First-principles data

Compound & Space group & System & Functional & Remark & ω_max(Γ) [cm⁻¹] & observed \\
\hline
orthorhombic yttrium scandium nitride YSc2N3 & Cmcm & -0.75% uniaxial strain along [010] & PET-OMat-S (machine-learned potential) & without LO-TO splitting & 599 & - \\
trigonal lead cadmium selenide PbCdSe2 & P3m1 & - & PET-OMat-S (machine-learned potential) & without LO-TO splitting & 164 & - \\
CaCl2-type CaBr2 & Pnnm & -2.4% biaxial strain in the (100) plane & vdW-DF-cx & without LO-TO splitting & 230 & - \\
TiO2 & Fd-3m & -2.25% biaxial strain in the (110) plane & PBEsol & without LO-TO splitting & 1011 & unstrained TiO2 (rutile, P42/mnm): highest zone-centre phonon = 826 cm⁻¹ (Raman-active B2g mode) \\